PBEsol on HSE06 geometries predicts that Fe substituting for B (FeB) in zinc-blende BN (charge 0, spin 5/2, about Td symmetry, nucleus: B with 4 N at 1.53 to 1.58 Å, 2.61 Å from the atom with the most spin, mean of 12 alike) has an isotropic ¹¹B hyperfine coupling constant of 2.20 MHz, a ¹¹B anisotropic hyperfine constant b (A∥ = a + 2b) of 1.25 MHz, a boron-11 quadrupole coupling constant (QCC) of 0.23 MHz and a Voronoi spin population of the atom of 0.018 electrons.